DFT results

crystal & space group & functional & result \\
\hline
BeCsAs & C2/m & HSEsol & formation energy -0.52 eV/atom \\
WNi2Ir2 & C2/m & r2SCAN meta-GGA & bulk modulus 309 GPa \\
ordered Ga0.5Al0.5N & P3m1 & HSE06 hybrid DFT & calculated band gap 4.21 eV \\
TlCd4K & Cmmm & r2SCAN meta-GGA & volume 27.7 Å³/atom \\
RbTlBr3 & C2/m & r2SCAN+rVV10 & formation energy -1.15 eV/atom \\
AgMnF3 & I4/mcm & r2SCAN+U & formation energy -2.23 eV/atom \\
GaCoTb & Pnma & DFT (PBE) & density 8.95 g/cm³; energy above competing phases 20 meV/atom; states at Fermi level 0.84 per eV per atom \\
PbIrGd & P-62m & r2SCAN meta-GGA & formation energy -0.63 eV/atom \\